Computed values

When C₁₈H₃₆N₈O₈S₂ (P-1, #2) is calculated with r2SCAN+rVV10, the formation energy is -0.42 eV per atom.
We ran DFT-r2SCAN on TiFeNiSn (F-43m, #216) and found that its formation energy is -0.28 eV per atom.
When YRhAu2 (I4/mmm) is calculated with DFT-r2SCAN, the formation energy is -0.69 eV per atom.
We ran DFT-r2SCAN on Ni₄RuPt₃ (C2/m, #12) and found that its formation energy is -0.04 eV per atom.
When Cu₆CoO₈ (Fm-3m, #225) is calculated with r2SCAN+U, the formation energy is -0.85 eV per atom.
When Rb2NiCrSe4 (Fddd) is calculated with r2SCAN+rVV10, the formation energy is -0.86 eV per atom.
We ran r2SCAN+rVV10 on K₂SrCdBi₂ (Pmc2₁, #26) and found that its formation energy is -0.69 eV per atom.
When NiCu₃Al₂ (Cmmm, #65) is calculated with DFT-r2SCAN, the formation energy is -0.27 eV per atom.